Calculated properties

1. V8O19Br in Cm, no. 8: GGA-PBEsol lattice constant a 10.64 Å, lattice constant b 7.116 Å, lattice constant c 11.26 Å
2. magnesium ferrite (MgFe2O4) in P2/m, no. 10: r²SCAN largest spin moment on one atom 3.652 μB; vs lab value: MgFe2O4 (spinel, Fd-3m): ordered moment = 3.89 μB (for Fe, Fe3+ on tetrahedral A site, 14 mol% Mg on A sites, neutron diffraction)
3. angelellite (Fe4As2O11), neutral iron vacancy (V_Fe) (site 2 of 2), 34-atom supercell, referenced to the pure elements: GGA-PBEsol (remark: not the ground state) formation energy 3.19 eV
4. Ge4SSe3 in Cmc21, no. 36, two-dimensional structure, 1L: r2SCAN+rVV10 (remark: doubtful: it relaxed to a cell whose proportions differ from the given one's by over 8%) electron affinity 3.38 eV